Computed values

| Formula | Symmetry | Case | Method | Remark | P 2p XPS chemical shift relative to the defect-free host [eV] |
|---|---|---|---|---|---|
| zinc-blende GaP | F-43m | Pd on Ga's site, charge -3, atom: P with 3 Ga at 2.30 Å and 1 Pd at 2.31 Å, 2.3 Å from the defect | HSE06 ΔSCF on r2SCAN geometries | such values missed their lab check, which had only other elements; one k-point can split like atoms by about 0.3 eV | -1.40 |
| zinc-blende InP | F-43m | Bi on In's site, charge 0, atom: P with 3 In at 2.54 to 2.55 Å and 1 Bi at 2.75 Å, 2.7 Å from the defect | HSE06 ΔSCF on r2SCAN geometries | such values missed their lab check, which had only other elements; one k-point can split like atoms by about 0.3 eV | -0.30 |